{"compound": "AgAlS2", "space_group": "P3m1", "system": "Na substituting for Ag, 25% Na", "method": "HSE06 hybrid DFT", "lattice constant a [Å]": 3.532, "lattice constant c [Å]": 6.903, "mean distance from the doped site to its 4 nearest neighbours [Å]": 2.697, "change in volume per atom [%]": 1.391}
{"compound": "ScPd2Cu", "space_group": "I4/mmm", "system": "(100) surface, 8.0 Å film", "method": "DFT-LDA", "remark": "doubtful: it includes the strain energy of another functional's geometry", "surface energy [J/m²]": 2.11}
{"compound": "Ni3Sn4", "space_group": "R-3m", "system": "neutral missing Ni atom (next to 2 Ni and 6 Sn), periodic cell with 28 atoms", "method": "HSE06 hybrid DFT", "density of states within about 0.4 eV of the Fermi level [states/eV per atom]": 0.311}
{"compound": "PbPoMnO6", "space_group": "P312", "method": "sX-LDA", "calculated widest gap near the Fermi level [eV]": 0.575, "calculated gap between filled and empty levels [eV]": 0.575, "largest spin moment on one atom [μB]": 3.674}